First-principles data

| Compound | Space group | System | Functional | Remark | Equilibrium activation energy of diffusion by Co vacancies, from its most stable site (Co-rich) [eV] | Equilibrium activation energy of diffusion by Co vacancies, from its most stable site (Si-rich) [eV] |
|---|---|---|---|---|---|---|
| CoSi₂ | Fm3̄m, #225 | Sc impurity, rich limits set by the pure elements or spontaneous vacancies, ignoring other compounds | RPBE on r2SCAN geometries | the same calculation in r2SCAN missed its lab check; this route is in doubt | 5.69 | 2.60 |